| Compound | Case | Theory | Remark | log10 k (k in s⁻¹) at 200 °C | log10 k (k in s⁻¹) at 300 °C | log10 k (k in s⁻¹) at 400 °C |
|---|---|---|---|---|---|---|
| C diffusion into the Mo(111) surface | starting at the energetically preferred surface site and ending at the preferred site in the first 2.15 Å below the surface, 1.9 C atoms/nm² | rev-vdW-DF2 + harmonic transition-state theory | this method missed its lab check | -11.7 | -7.4 | -4.4 |
| B diffusion into the Cu(110) surface | 1.8 B/nm², most stable site at depth ≤ 2.15 Å → most stable site at 2.15–4.3 Å depth | rev-vdW-DF2 + harmonic transition-state theory | not checked against measurements; a host atom moved far off its site | 3.0 | 4.7 | 5.9 |
| inward diffusion of C at the Si-terminated C49-TiSi2(021) surface | axes a < c < b, 1.2 C atoms/nm², from its most stable site on the surface to that up to 2.37 Å deep | RPBE + harmonic transition-state theory on rescaled rev-vdW-DF2 geometries and vibrations | not checked against measurements; the real surface would probably be partly covered by its own adatoms | -3.4 | -0.5 | 1.5 |